Task: estimate the PBEsol result for rhombohedral Ta2WCo9 (space group No. 160) (+1.5% uniaxial strain along [0001]).
Answer: strain averaged over the two transverse directions -0.338 %

Task: estimate the rSCAN result for hexagonal ordered In0.5Ga0.5Se (space group No. 187) (remark: doubtful: it includes the strain energy of another functional's geometry).
Answer: formation energy -0.66 eV atom⁻¹

Q: What does GW (G₀W₀@PBE) give for tetragonal B2PN (space group No. 115) (-2.4% biaxial strain in the (001) plane)?
A: The computed electronic band gap is 1.22 eV.

Task: estimate the MACE-MPA-0 (machine-learned potential) result for tetragonal SrCaTa2O6 (space group No. 121) (+3% biaxial strain in the (110) plane).
Answer: elastic strain energy 26.21 meV per atom and average in-plane stress (tensile positive) 10.14 GPa

Task: estimate the MACE-MPA-0 (machine-learned potential) result for rhombohedral InAlSn2O6 (space group No. 146).
Answer: lowest ω_opt(Γ) (< 0 if imaginary) 76.24 cm⁻¹

Task: estimate the PBEsol result for trigonal ordered Ge0.2Si0.8C (space group No. 156) (remark: doubtful: it includes the strain energy of another functional's geometry).
Answer: formation energy -0.13 eV atom⁻¹

Q: What does rev-vdW-DF2 give for trigonal Mg2Sb2Te5 (space group No. 164) (remark: doubtful: it includes the strain energy of another functional's geometry)?
A: The formation energy is -0.44 eV atom⁻¹.

Task: estimate the AM05 result for rhombohedral Li2SbBiO6 (space group No. 146).
Answer: volume per atom 12.4 Å^3/atom